First-principles data

[r2SCAN+D3(BJ)] Zn2SiO4 (Pbam, no. 55): m_e* = 0.31 mₑ
[LDA] InTe (R3m, no. 160), two-dimensional (2D) nanosheet, 3 layers: m_e* = 0.10 mₑ